Formula, Space group, Method, Magnetisation μ_0M [T]
K2Tl2CrCl6, C2/m, r2SCAN+U+rVV10, 0.14